Calculated properties

- Al₄In₂P₂As₃Sb (Cm): PBEsol enthalpy of formation -0.31 eV atom⁻¹
- FeCoB2 (Pmn21): PET-OMat-S (machine-learned potential) enthalpy of formation -0.36 eV atom⁻¹
- Ga₄PAs₃ (Cm): PET-OMAD-S+D3(BJ) (machine-learned potential) enthalpy of formation -0.29 eV atom⁻¹
- LaYTa₂O₈ (P1): PBEsol (remark: doubtful: it includes the strain energy of another functional's geometry) enthalpy of formation -3.21 eV atom⁻¹
- MgZnBr₄ (C2/m), 2D sheet, 1L: PBE+D3(BJ) enthalpy of formation -1.32 eV atom⁻¹
- Pb₄SSe₂Te (C2/m): PBE (remark: doubtful: it includes the strain energy of another functional's geometry) enthalpy of formation -0.50 eV atom⁻¹
- Fe2ScIn3S8 (R-3m): MACE-MPA-0 (machine-learned potential) enthalpy of formation -0.67 eV atom⁻¹
- B₆As₂PSb₃ (P31m): PBE enthalpy of formation 0.22 eV atom⁻¹
- LiSbTi₂O₆ (R3): MACE-MPA-0 (machine-learned potential) enthalpy of formation -2.57 eV atom⁻¹
- Ga₄TeSe₃ (Cm), 2D sheet, 1L: PBE+D3(BJ) enthalpy of formation -0.43 eV atom⁻¹
- Rb₂Hg₇ (P3̄m1): MACE-MPA-0 (machine-learned potential) enthalpy of formation -0.22 eV atom⁻¹
- Li₅Sn₂ (R3̄m): MACE-MPA-0 (machine-learned potential) enthalpy of formation -0.40 eV atom⁻¹ [experiment: formation enthalpy -282 kJ/mol, or -0.417 eV/atom (δ)]